Calculated properties

We ran r2SCAN molecular dynamics on the recoil ejection of O from the surface of fluorinated bixbyite In2O3(111), with 10.1 F per nm² (kick along the outward normal to the O atom, which has 4 O-In bonds to the surface and lies 2.36 Å below the highest atom, 1.78 nm² cell at 0 K, one trajectory after a recoil of 8.522 eV) and found that its magnetic moment within the O's atomic spheres (at 5.37 fs) is 0.00 μB, its magnetic moment within the O's atomic spheres (at 11.05 fs) is 0.00 μB, its magnetic moment within the O's atomic spheres (at 16.34 fs) is 0.00 μB, its magnetic moment within the O's atomic spheres (at 24.33 fs) is 0.45 μB, its magnetic moment within the O's atomic spheres (at 35.29 fs) is 1.22 μB and its magnetic moment within the O's atomic spheres (at 49.17 fs) is 1.38 μB.